Computed values

amorphous In-Ga-Zn oxide (In:Ga:Zn = 5:1:6), O atom (bonded to 4 Zn; 2.75 Å from the defect) at interstitial H (charge -1; as H on metal; nearest metals Zn at 1.7 Å, Zn at 1.8 Å, Zn at 2.7 Å, Zn at 3.1 Å and Zn at 3.2 Å) by HSE06 on r2SCAN geometries (remark: such values missed their lab check; a learned potential made the glass; usually not the lowest form at this charge) => nuclear quadrupole coupling constant C_Q of ¹⁷O 1.27 MHz
a-InGaZnO (In:Ga:Zn = 3:1:1), O atom (bonded to 3 In and 1 Ga; to 2 In and 2 Zn without the defect; 3.56 Å from the defect) at interstitial H (charge -1; as a hydroxyl; nearest metals In at 2.5 Å, In at 2.6 Å, In at 2.7 Å, Zn at 2.8 Å and In at 2.8 Å) by DFT-r2SCAN (remark: such values missed their lab check; a learned potential made the glass; metals trap two of the electrons, and in HSE06 such forms are almost never as stable as charge +1; includes a lasting rearrangement of the glass) => nuclear quadrupole coupling constant C_Q of ¹⁷O -2.10 MHz, asymmetry parameter of the nuclear quadrupole interaction 0.13
a-InGaZnO4 obtained at a quenching rate of 270 K ps⁻¹, O atom (bonded to 2 In and 1 Ga at 1.87 to 2.15 Å), quenched sample no. 7, free of defects by DFT-r2SCAN (remark: such values missed their lab check; a learned potential made the glass) => nuclear quadrupole coupling constant C_Q of ¹⁷O 5.27 MHz, asymmetry parameter of the nuclear quadrupole interaction 0.64
a-InGaZnO (In:Ga:Zn = 1:2:1), O atom (bonded to 2 In, 1 Ga and 1 Zn; 2.93 Å from the defect) at an O vacancy holding one H (charge +1; as H on metal; the missing O was bonded to 1 Ga and 3 Zn; nearest metals Zn at 1.7 Å, Zn at 1.9 Å, Zn at 2.1 Å, Ga at 2.7 Å and In at 3.5 Å) by DFT-r2SCAN (remark: such values missed their lab check; a learned potential made the glass) => nuclear quadrupole coupling constant C_Q of ¹⁷O -2.26 MHz, asymmetry parameter of the nuclear quadrupole interaction 0.61